Simulation summary

Crystal  Space group  System  Method  Remark  Result
Sc3BN4  R-3m  -  DFT (r2SCAN)  -  hole effective mass (harmonic mean over directions) 0.448 mₑ
hexagonal CsMgCl3  P6_3/mmc  -  DFT-PBE  -  hole effective mass (harmonic mean over directions) 2.320 mₑ
Cu3NbSe2S2  Cmm2  under biaxial strain of -1% in the (001) plane  DFT (r2SCAN)  -  hole effective mass (harmonic mean over directions) 0.677 mₑ; E_strain 1.645 meV/atom; average in-plane stress (tensile positive) -1.079 GPa
ScInN2  Pmm2  under biaxial strain of -0.75% in the (001) plane  DFT-PBEsol  doubtful  hole effective mass (harmonic mean over directions) 0.740 mₑ
WO3  Cmcm  -  PBE+D3(BJ)  -  hole effective mass (harmonic mean over directions) 1.788 mₑ
Ge4S2SeTe  Pm  -  DFT (LDA)  -  hole effective mass (harmonic mean over directions) 0.221 mₑ
β-tridymite SiO2  P63/mmc  +2.4% uniaxial strain along [11-20]  DFT (LDA)  doubtful  hole effective mass (harmonic mean over directions) 1.532 mₑ
SnSiO4  Pmn2_1  under biaxial strain of +1% in the (001) plane, other dimensions fixed  PBE+D3  -  hole effective mass (harmonic mean over directions) 1.695 mₑ
Ge4SSe3  Pm  -  rSCAN  -  hole effective mass (harmonic mean over directions) 0.561 mₑ
PbAl2HfO6  Imm2  -  mBJ  -  hole effective mass (harmonic mean over directions) 1.465 mₑ
SnGeSi10  Cm  under biaxial strain of -3% in the (100) plane  DFT-PBE  doubtful: the gap is so narrow that the bands may be inverted  hole effective mass (harmonic mean over directions) 0.211 mₑ
Zn3SSeTe  P3m1  under biaxial strain of -1.5% in the (0001) plane  GLLB-SC  -  hole effective mass (harmonic mean over directions) 0.265 mₑ